First-principles data

We ran r2SCAN on an In atom (bonded to 6 O; 3.46 Å from the defect) at interstitial H (charge -1; as H on metal; nearest metals In at 1.7 Å, In at 2.5 Å, In at 3.1 Å, In at 3.3 Å and In at 3.4 Å) in amorphous InZnO_x (In/Zn = 5/1) (remark: such values missed their lab check, which had only other elements; a learned potential made the glass; usually not the lowest form at this charge; includes a lasting rearrangement of the glass) and found that its quadrupole coupling C_Q of ¹¹⁵In is 257 MHz and its field-gradient asymmetry η is 0.87.
When an In atom (bonded to 4 O; to 5 O without the defect; 2.47 Å from the defect) at an O vacancy (charge +2; the missing O was bonded to 1 In and 2 Ga; nearest metals Ga at 2.2 Å, Ga at 2.3 Å, In at 2.5 Å, Ga at 2.8 Å and Ga at 3.6 Å) in amorphous InGaO_x (In/Ga = 1/1) is calculated with r2SCAN (remark: such values missed their lab check, which had only other elements; a learned potential made the glass), the quadrupole coupling C_Q of ¹¹⁵In is -145 MHz and the field-gradient asymmetry η is 0.54.
When an In atom (bonded to 6 O; 3.77 Å from the defect) at interstitial H (charge -1; as H on metal; nearest metals In at 1.7 Å, Ga at 2.6 Å, In at 2.8 Å, In at 3.0 Å and In at 3.4 Å) in amorphous InGaO_x (In/Ga = 2/1) is calculated with LAK on r²SCAN geometries (remark: such values missed their lab check, which had only other elements; a learned potential made the glass; usually not the lowest form at this charge; includes a lasting rearrangement of the glass), the quadrupole coupling C_Q of ¹¹⁵In is 176 MHz.
When an In atom (bonded to 6 O; 2.65 Å from the defect) at interstitial H (charge -1; as a hydroxyl; nearest metals In at 2.3 Å, In at 2.4 Å, In at 2.7 Å, In at 2.9 Å and In at 2.9 Å) in amorphous InGaO_x (In/Ga = 3/1) is calculated with r2SCAN (remark: such values missed their lab check, which had only other elements; a learned potential made the glass; metals trap two of the electrons, and in HSE06 such forms are almost never as stable as charge +1), the quadrupole coupling C_Q of ¹¹⁵In is -98 MHz and the field-gradient asymmetry η is 0.61.
We ran LAK on r²SCAN geometries on an In atom (bonded to 6 O; 3.47 Å from the defect) at an O vacancy with one H 2.9 Å away (charge -1; as H on metal; the missing O was bonded to 2 In, 1 Ga and 1 Zn; the metals nearest to the vacant site are In at 1.4 Å, Ga at 1.7 Å, In at 2.5 Å, Zn at 2.5 Å and In at 3.6 Å) in non-crystalline In–Ga–Zn oxide with [In]:[Ga]:[Zn] = 3:1:1 (remark: such values missed their lab check, which had only other elements; a learned potential made the glass; metals trap two of the electrons, and in HSE06 such forms are almost never as stable as charge +1) and found that its quadrupole coupling C_Q of ¹¹⁵In is -259 MHz.
We ran r2SCAN on an In atom (bonded to 5 O; to 6 O without the defect; 2.40 Å from the defect) at an O vacancy (charge +2; the missing O was bonded to 2 In, 1 Ga and 1 Zn; nearest metals Zn at 2.3 Å, Ga at 2.3 Å, In at 2.4 Å, In at 2.4 Å and Zn at 3.7 Å) in melt-quenched amorphous InGaZnO4 (quench rate 3 K/ps) (remark: such values missed their lab check, which had only other elements; a learned potential made the glass) and found that its quadrupole coupling C_Q of ¹¹⁵In is -170 MHz and its field-gradient asymmetry η is 0.55.